| formula | symmetry | system | theory | result |
|---|---|---|---|---|
| Nb6BiSb | Pm-3 | - | r²SCAN, quasi-harmonic to first order | mean linear thermal expansion at 300 K by r2SCAN 7.4 10⁻⁶/K; mean linear thermal expansion from 300 to 1000 K by r2SCAN 7.7 10⁻⁶/K; mean Grüneisen parameter at 300 K by r2SCAN 1.80; thermal pressure coefficient at 300 K by r2SCAN 3.80 MPa/K |
| Hf2 Ta4 V1 W6 | R-3m | - | DFT-r2SCAN | formation energy -0.1 eV per atom |
| Fe1 Li3 N2 | Ibam | - | DFT-HSE06 | calculated band gap 3.1 eV |
| Cs1 Fe12 O48 Si16 | C2 | - | r²SCAN+U+rVV10 | bulk modulus 57 GPa |
| Ir1 Pt1 Sb1 Si1 Sn1 | P1 | - | r²SCAN+rVV10 | density 11.33 g/cm³; energy above competing phases 39 meV/atom; cohesive energy 5.51 eV/atom; states at Fermi level 0.24 per eV per atom |
| Rb3 S2 Se1 | P321 | - | GW (G0W0@HSE06) | calculated band gap 3.9 eV |
| B3 N8 P3 | P-4 | - | DFT-HSE06 | formation energy -0.5 eV per atom |
| Ag2 F4 Hg1 Zn1 | I-42m | - | DFT-HSE06 | calculated least direct gap 2.95 eV; calculated band gap with spin-orbit coupling 2.51 eV |
| Fe1 Ni2 | Cmcm | - | DFT-r2SCAN | volume 11 Å³ per atom |
| Bi1 Cd1 Na1 | Pnma | (112)-oriented surface | DFT-r2SCAN | surface energy 0.3 J/m² |
| MnVO3-I | - | - | r²SCAN+U | formation energy -2.3 eV per atom |
| Al2 Fe1 Ge1 | P21/m | - | DFT-r2SCAN | formation energy -0.1 eV per atom |
| Mg3 O5 Sr2 | P-1 | - | DFT-r2SCAN | calculated least direct gap 3.40 eV |
| FePt2 | I4/mmm | - | DFT-r2SCAN | volume 14 Å³ per atom |
| Cu2 O4 Pb1 | I41/a | - | DFT-r2SCAN | spin polarisation of a current along its best direction 0.00 %; largest altermagnetic splitting 0.00 eV; mean altermagnetic splitting 0.000 eV; lead of the best altermagnetic order over the best other -7.5 meV per magnetic atom |
| Bi2 Cd1 In1 Rb1 | P21/m | - | r²SCAN+rVV10 | shear modulus 12 GPa; Young's modulus 31 GPa |